Task: estimate the HSE result for the (11-20) surface of PtAgCu5Al [R3m] (10.4 Å film).
Answer: work function 4.7 eV